According to PBE+D3(BJ), CdCl₂ (#166) ((0001) plane strained biaxially by +4.5%) (remark: without LO-TO splitting) has a highest optical phonon frequency at Γ of 212 cm⁻¹.
At the PBEsol level, ordered Sn₀.₂₅Si₀.₇₅O₂ (#143) (remark: without LO-TO splitting) shows a highest optical phonon frequency at Γ of 1189 cm⁻¹.
According to PET-OMat-S (machine-learned potential), NiPtRu₂ (#187) (remark: without LO-TO splitting) has a highest optical phonon frequency at Γ of 254 cm⁻¹.
According to SevenNet-0+D3(BJ) (machine-learned potential), BaFCl (F-43m) (at 4 GPa) (remark: without LO-TO splitting) has a highest optical phonon frequency at Γ of 220 cm⁻¹.